Calculated properties

* HfC (Fm-3m), dissolved Ir, rich limits set by the pure elements or spontaneous vacancies, ignoring other compounds: optB86b-vdW on r2SCAN geometries (remark: the same calculation in r2SCAN missed its lab check) Q (V_Hf mechanism, equilibrium, Hf-rich, from the most stable site) 12.53 eV, equilibrium Ea for C-vacancy-assisted diffusion from the ground-state site, Hf-rich 3.25 eV, equilibrium Ea for Hf-vacancy-assisted diffusion from the ground-state site, C-rich 11.11 eV, Q (V_C mechanism, equilibrium, C-rich, from the most stable site) 7.50 eV
* HfN (Fm-3m), dissolved Cd, rich limits set by the pure elements or spontaneous vacancies, ignoring other compounds: RPBE on r2SCAN geometries (remark: the same calculation in r2SCAN missed its lab check) Q (V_Hf mechanism, equilibrium, Hf-rich, from the most stable site) 4.72 eV, equilibrium Ea for N-vacancy-assisted diffusion from the ground-state site, Hf-rich 5.77 eV, equilibrium Ea for Hf-vacancy-assisted diffusion from the ground-state site, N-rich 3.95 eV, Q (V_N mechanism, equilibrium, N-rich, from the most stable site) 8.07 eV